PET-OMat-S (machine-learned potential) run on Ir2Pb5 (C2/c) finished: arithmetic mean of the Voigt and Reuss shear moduli = 15.93 GPa, polycrystalline Young's modulus (Hill) = 44.46 GPa, Poisson's ratio (Voigt–Reuss–Hill average) = 0.396, polycrystalline longitudinal elastic wave velocity vl = 2.629 km s⁻¹, transverse acoustic velocity vT in polycrystalline form = 1.092 km s⁻¹, Debye temperature from elastic wave velocities = 125.4 K
TASK run on Li4SiGeS6 (P1, #1) (remark: doubtful) finished: direction-averaged hole mass mh (harmonic mean) = 2.327 mₑ
r2SCAN run on AuYO2 (P63/mmc, #194) finished: formation energy per atom = -2.50 eV atom⁻¹
HSE06 run on BaGa2B2O7 (Cmcm) finished: calculated direct band gap = 6.042 eV
HSE06+D3(BJ) run on C12H14N4O6Hg (P-1, #2) (remark: doubtful) finished: direction-averaged hole mass mh (harmonic mean) = 3.122 mₑ
HSE06 run on Cu4CoNb (F-43m, #216), (001) plane strained biaxially by +3% finished: calculated band gap Eg = 0.00 eV
r2SCAN run on Co5NiCu4 (P3m1) finished: formation energy per atom = 0.07 eV atom⁻¹
r2SCAN+rVV10 run on Ni7PtMnFe3 (Pmmm, #47) finished: magnetic moment = 1.57 μB/atom
PBEsol run on Co3CrSb4 (P-3m1, #164), magnetic configuration: parallel finished: magnetic moment = 0.39 μB/atom
MACE-MPA-0 (machine-learned potential) run on sodalite-type Al6Sr4O12Te finished: average volume per atom = 18.6 Å³/atom
HSE06 run on CuAu3 (I4/mmm, #139) finished: DOS near EF (about ±0.2 eV) = 0.213 states/eV per atom, mean magnitude of the group velocity on the Fermi surface = 14.17 10⁵ m/s, arithmetic mean of the Voigt and Reuss shear moduli = 24.70 GPa, polycrystalline Young's modulus (Hill) = 70.05 GPa, energy relative to the Pm-3m phase = 5.33 meV atom⁻¹, Poisson's ratio (Voigt–Reuss–Hill average) = 0.418
HSE06+BSE run on hafnium germanate (Cmmm, #65) finished: reflectance R at λ = 589 nm = 12.68 %, refractive index at 589 nm = 2.106
r2SCAN run on Cu2PdSi (P4/mmm, #123) (remark: doubtful) finished: mean magnitude of the group velocity on the Fermi surface = 8.039 10⁵ m/s
PBEsol run on Cd5ZnO6 (P31m, #157) finished: formation energy per atom = -1.09 eV atom⁻¹
HSE06 run on ZrAu3NaTe4 (P-42m, #111), (100) plane strained biaxially by -2.4% (remark: doubtful) finished: CBM effective mass = 0.74 mₑ
r2SCAN run on GaPtTiLi (P4/nmm, #129) finished: reflectance R at λ = 589 nm = 53.62 %, refractive index at 589 nm = 3.414, optical extinction coefficient at a wavelength of 589 nm = 3.156, refractive index at 193 nm = 1.362, optical extinction coefficient at a wavelength of 193 nm = 2.390
r2SCAN+D3(BJ)+SOC run on Ba2Nb5O9 (P4/mmm) finished: DOS near EF (about ±0.4 eV) = 0.176 states/eV per atom
PBEsol run on Cu12NbTi2 (I4/m, #87) finished: DOS near EF (about ±0.4 eV) = 0.576 states/eV per atom
PET-OMat-S (machine-learned potential) run on MgInSb (R3m, #160), (0001) plane strained biaxially by -3.6% finished: E_strain = 10.80 meV atom⁻¹, average in-plane stress (tensile positive) = -1.701 GPa
PBEsol run on Al3InN2As2 (Cmm2, #35) finished: average volume per atom = 16.8 Å³/atom
r2SCAN+rVV10 run on Ni8Pt (I4/mmm, #139), FM state finished: magnetic moment = 0.72 μB/atom
r2SCAN run on Sr6AsP2At3 (C2/m, #12), +1% [100] uniaxial strain (remark: doubtful) finished: CBM effective mass = 0.45 mₑ
MACE-MPA-0 (machine-learned potential) run on V2NbWC3 (R3m, #160) finished: formation energy per atom = -0.39 eV atom⁻¹
MACE-MPA-0 (machine-learned potential) run on silver aluminum ditelluride (Amm2, #38) finished: arithmetic mean of the Voigt and Reuss shear moduli = 8.76 GPa, polycrystalline Young's modulus (Hill) = 24.14 GPa, Γ-point frequency of the computational cell's topmost phonon branch = 304.3 1/cm, configurational energy (I-42d ordering taken as zero) = 93.45 meV atom⁻¹, Poisson's ratio (Voigt–Reuss–Hill average) = 0.377, polycrystalline longitudinal elastic wave velocity vl = 2.970 km s⁻¹
r2SCAN run on palladium diselenide (Pnnm, #58) finished: DOS near EF (about ±0.2 eV) = 0.541 states/eV per atom
RPA@r2SCAN run on RuSiO4 (Cmmm, #65) finished: formation energy per atom = -1.85 eV atom⁻¹
HSE06 run on Ge2SnCl7F (Cm, #8) finished: calculated direct band gap = 2.763 eV, direction-averaged hole mass mh (harmonic mean) = 1.010 mₑ
PBEsol run on TaMg3S4 (Cmmm, #65) finished: formation energy per atom = -1.10 eV atom⁻¹
r2SCAN run on Mg5CdTe6 (P3m1, #156) finished: bulk modulus B = 38 GPa
revTPSS run on ZrAl2BaO6 (R-3, #148) finished: CBM effective mass = 0.62 mₑ
HSE06 run on W2VTa (Fm-3m, #225) finished: DOS near EF (about ±0.2 eV) = 0.653 states/eV per atom, mean magnitude of the group velocity on the Fermi surface = 7.144 10⁵ m/s
WC run on Au3InBi (P3m1), +1% biaxial strain in the (0001) plane finished: DOS near EF (about ±0.2 eV) = 0.365 states/eV per atom, average in-plane stress (tensile positive) = 1.234 GPa